Computed values

When removal of one neutral chlorine atom from SiCl(NCO)⁺ in vacuum to leave Si(NCO)⁺ is calculated with ωB97M-V//ωB97X-D3(BJ) (remark: not checked against measurements), the energy of dissociation at 0 K is 1.89 eV. When the band of the C-C stretch of CH bonded to two C and Hf (the higher in wavenumber of 2 such; 2 modes per cell) at the reacting site before the step O-Hf(C5H5)(NMe2)2* → O-HfH(C5H5)(NMe2)* + MeN=CH2 (earlier: HfCp(NMe2)3 binds at O-H and loses NMe2 as HNMe2) on α-cristobalite SiO2(101) with 4.9 single silanols per nm² (1.6 nm² cell) is calculated with DFT-PBEsol (remark: not checked against measurements), the per-cell infrared absorption intensity for light polarized normal to the surface is 0.4 km/mol. We ran HSE06-D3(BJ)//r²SCAN+rVV10 on the reaction HfCp(NMe2)3 → Hf(C5H5)(NMe2)2* + NMe2* (opening one of the surface's Si-N bonds; HfCp(NMe2)3 = (cyclopentadienyl)tris(dimethylamido)hafnium) on amorphous Si<sub>3</sub>N<sub>4</sub> with F and NH surface densities of 4.3 and 4.3 nm⁻², respectively (A = 1.16 nm² per cell) (remark: r2SCAN+rVV10 missed its lab check on barriers; a higher saddle may lie on the way; crowded by its periodic images; its edge-sharing tetrahedra may be unusually reactive; one patch of a glass that a learned potential made; the saddle covers only part of the step; the slab has a lower form) and found that its apparent activation energy relative to the separated reactants is -0.89 eV. When adsorbed SiBr<sub>4</sub> on the silicon-terminated (210) surface of HfSi (indexed with b < c < a) is calculated with r²SCAN+rVV10//rev-vdW-DF2 (remark: the same calculation in rev-vdW-DF2 missed its lab check on binding energies), the adsorption Gibbs free energy ΔG<sub>ads</sub>(T, p) at T = 200 °C and p = 10 Pa, harmonic approximation is 0.37 eV, the adsorption Gibbs free energy ΔG<sub>ads</sub>(T, p) at T = 300 °C and p = 10 Pa, harmonic approximation is 0.62 eV and the adsorption Gibbs free energy ΔG<sub>ads</sub>(T, p) at T = 400 °C and p = 10 Pa, harmonic approximation is 0.86 eV.